DFT results

Formula; Symmetry; Method; Result
Eu2O2Br; C2/m; PBE; "calculated density 6.51 g/cm³; decomposition energy (negative if stable) -128 meV atom⁻¹; cohesion energy 5.06 eV atom⁻¹; total DOS at the Fermi energy 2.05 per eV per atom"
potassium magnesium chromium fluoride K2MgCrF6; I4/mmm; r²SCAN+U; "calculated density 3.27 g/cm³; decomposition energy (negative if stable) 29 meV atom⁻¹"
wurtzite-derived BeCN2; -; r²SCAN; "calculated density 3.32 g/cm³; decomposition energy (negative if stable) 66 meV atom⁻¹; cohesion energy 5.72 eV atom⁻¹"
iron palladium boride FePd3B; Pm-3m; r²SCAN; "calculated density 9.18 g/cm³; decomposition energy (negative if stable) 268 meV atom⁻¹; cohesion energy 4.60 eV atom⁻¹; total DOS at the Fermi energy 0.81 per eV per atom"